Calculated properties

zinc germanium diarsenide (ZnGeAs2) [#115]
functional: PET-OMat-S (machine-learned potential)
elastic constant C44: 46.44 GPa
ν_VRH: 0.260
isotropic aggregate VP: 4.510 km/s
aggregate shear-wave velocity VS: 2.570 km/s
Debye temperature derived from elastic moduli: 296.7 K
experimental value: ZnGeAs2 (I-42d): transverse speed of sound = 2.73 km/s, Debye temperature = 263 K (from elastic constants)

CoNi5 [#12], +1% biaxial strain in the (001) plane
functional: DFT-PBEsol
cell parameter a: 4.283 angstrom
b-axis lattice constant: 7.412 angstrom
c lattice constant: 4.224 angstrom
density ρ: 9.278 g/cm3
mean nearest-neighbor separation: 2.444 angstrom
shortest Ni–X distance (X in the first shell): 2.443 angstrom

Rb2PuO2Cl4 [C2/m]
functional: PBEsol+U
highest spin moment of any atom: 2.358 Bohr magnetons

Ba2SbSiAs [#11]
functional: PET-OMat-S (machine-learned potential)
bulk modulus K: 27 GPa

Mg2LaTaO6 [#148], at 5 GPa
functional: DFT-r2SCAN
threshold energy for strong absorption (10 per micrometer): 5.036 eV
power reflection coefficient at 589 nm: 12.04 %
refractive index at a wavelength of 589 nm: 2.063
589 nm extinction coefficient: 0.000
refractive index at a wavelength of 193 nm: 2.203
193 nm extinction coefficient: 1.004

Zr5As4 [P63/mcm]
functional: PET-MAD-S 1.6 (machine-learned potential)
elastic constant C44: 57.05 GPa
ν_VRH: 0.286
isotropic aggregate VP: 5.278 km/s
aggregate shear-wave velocity VS: 2.891 km/s
Debye temperature derived from elastic moduli: 359.8 K

SnGePb4 [#8], at 2 GPa
functional: DFT-r2SCAN
cell parameter a: 15.45 angstrom
b-axis lattice constant: 4.610 angstrom
c lattice constant: 6.614 angstrom
density ρ: 7.960 g/cm3
mean nearest-neighbor separation: 2.741 angstrom
shortest Pb–X distance (X in the first shell): 2.705 angstrom

Pd5TlSb [#123]
functional: BEEF-vdW
ΔEf: -0.32 eV per atom

YFe [#194]
functional: WC
atomic volume: 19.5 Å^3/atom

ZnBiP [P3m1]
functional: DFT-r2SCAN
atomic volume: 21.4 Å^3/atom

Cs2LuScTe4 [#166]
functional: SevenNet-0 (machine-learned potential)
atomic volume: 38.0 Å^3/atom

InBiSe2 [#160], +0.5% uniaxial strain along [1-100]
functional: DFT (LDA)
remark: doubtful: the k-points may have missed a band edge, or a crossing of bands
electron effective mass m*: 0.19 m_e

MoRu6Co [#35]
functional: DFT-PBEsol
ΔEf: 0.03 eV per atom

SrCuTiH6 [F-43m]
functional: PET-OMat-S (machine-learned potential)
atomic volume: 11.7 Å^3/atom

Ag2ZnGeS4 [#121]
functional: DFT-PBEsol
atomic volume: 20.8 Å^3/atom

Co3Pd5 [#123]
functional: PET-OMat-S (machine-learned potential)
bulk modulus K: 155 GPa

TiFe5 [#216]
functional: DFT-HSE06
remark: doubtful
DOS near EF (about ±0.2 eV): 0.171 states/eV per atom
near-EF spin polarization: 28.30 %
highest spin moment of any atom: 3.254 Bohr magnetons

SrBi2S4 [R-3m]
functional: rev-vdW-DF2
lowest zone-center optical phonon frequency (negative if imaginary): 31.41 cm-1

BaCu4As2 [#166], +1.6% biaxial strain in the (0001) plane
functional: r2SCAN-L
calculated E_gap: 0.00 eV

BaYAlO4 [#107]
functional: DFT-HSE06
calculated E_gap: 4.60 eV

rock-salt neptunium monotelluride
functional: OFR2
atomic volume: 29.3 Å^3/atom

La3Au2 [#139]
functional: DFT-HSE06
remark: doubtful: it relaxed to a cell whose proportions differ from the given one's by over 8%
DOS near EF (about ±0.2 eV): 0.843 states/eV per atom

tungsten(IV) telluride (WTe2) [#187], -1.5% biaxial strain in the (0001) plane, other dimensions held
functional: HSE03
calculated lowest direct band-gap energy E_dir: 1.437 eV

Zr3GeP [#1], Cm order with 38% unlike pairs
functional: DFT-HSE06
remark: doubtful: it includes the strain energy of another functional's geometry
energy relative to the Cmcm ordering: 118.1 meV atom⁻¹